Computed values

defect complex of an oxygen vacancy and an added nitrogen atom near the a-HfO$_{2}$/a-SiO$_{2}$ heterointerface, in the amorphous HfO$_{2}$, 5.5 Å away from interface 1 by HSE06 hybrid DFT (remark: one site in one model; a lower structure may be missing; not checked against measurements) => passivation reaction energy at the midgap Fermi level of amorphous HfO$_{2}$, chemical potential set by N$_{2}$ molecules (negative if exothermic) 1.14 eV, defect passivation energy using NH$_{3}$ precursor, 3/2 H$_{2}$ released, mid-gap Fermi level of amorphous HfO$_{2}$ (negative = energy released) 2.25 eV
O vacancy with added N near the SiO$_{2}$/Si(001) interface (model 3), in the amorphous SiO$_{2}$, 5.6 Å away from interface 1 by r2SCAN meta-GGA (remark: one site in one model; not checked against measurements) => passivation energy E$_{pass}$ vs. molecular N$_{2}$ (E$_{F}$ = E$_{v}$ + E$_{g}$/2 of Si, exothermic if negative) -1.64 eV, NH$_{3}$ passivation energy E$_{pass}$ with 3/2 H$_{2}$ evolved (E$_{F}$ = E$_{v}$ + E$_{g}$/2 of Si, exothermic if negative) -0.65 eV
an O vacancy with added N near the interface of amorphous Al2O3 on amorphous InGaZnO4, 1.6 Å into the amorphous InGaZnO4 from interface 2 by r2SCAN meta-GGA (remark: one site in one model; includes a wider rearrangement of the stack; a lower structure may be missing; an unsure charge correction; not checked against measurements) => passivation reaction energy at the midgap Fermi level of amorphous InGaZnO$_{4}$, chemical potential set by N$_{2}$ molecules (negative if exothermic) 0.75 eV, defect passivation energy using NH$_{3}$ precursor, 3/2 H$_{2}$ released, mid-gap Fermi level of amorphous InGaZnO$_{4}$ (negative = energy released) 1.74 eV
an O vacancy with added N near the interface of SiO2 on GaN(1-100), 0.7 Å into the amorphous SiO2 from interface 1 by HSE06 hybrid DFT (remark: one site in one model; includes a wider rearrangement of the stack; not checked against measurements) => defect passivation energy with a reservoir of N$_{2}$ molecules and a mid-gap Fermi level in GaN (negative for an exothermic reaction) 0.52 eV, NH$_{3}$-based passivation reaction energy with 3/2 H$_{2}$ by-product (negative if exothermic), Fermi energy at mid-gap of GaN 1.63 eV